First-principles data

r2SCAN gives N interstitial at the (101̄1) CTB in Ru [P6₃/mmc, hexagonal] (remark: not checked against measurements) a ΔE_seg, most favourable site in the fault, negative values favouring segregation of -0.642 eV.
RPBE//rev-vdW-DF2 predicts that the reaction Al(N(CH3)2)(CH3)* → Al(N(CH3)2)* + CH3* on W(110) has a forward barrier Ea,fwd, referenced to the adsorbed reactant of 0.89 eV.
ωB97M-V/SMD//B3LYP-D4 gives the wet-etch step in which OH⁻(aq) breaks the Si-Si bond of SiH(GeH₃)(SiH₃)-SiH₃ (cluster model of SiGe) (3 added explicit waters, c(etchant) = 1 mol/L, along the associative path) (remark: this method missed its lab check) an electronic energy of the product complex relative to the isolated reactants of -117.4 kJ/mol.
optB88-vdW on rev-vdW-DF2 geometries predicts that an ordered monolayer of the phosphonic acid C8H19O3P (R-PO(OH)2 → RPO3H* + H*, R = octyl, H* on a surface anion) on clean monoclinic WO₃(001) (remark: not checked against measurements; a small difference, which magnifies errors; at one density or more, protons moved, so the layer isn't quite the equation's product) has a reaction energy per additional molecule as coverage goes from 1.84 to 3.69 nm⁻² (negative if favourable) of -2.9 eV.